Calculations on the wurtzite indium arsenide (101̄0) surface (P6₃mc, hexagonal) (3.7 Å thick) with PBE+D3(BJ) (remark: doubtful: it includes the strain energy of another functional's geometry) yield a specific surface energy of 0.5 J m-2. In the lab, InAs (F-43m) shows a surface energy of 0.43 J/m² (single crystal, (110) face, indentation).
Calculations on a sheet of Sc2Ge2S5 (P-3m1) (1 layer) with rev-vdW-DF2 yield an energy of cleavage of 0.3 J m-2.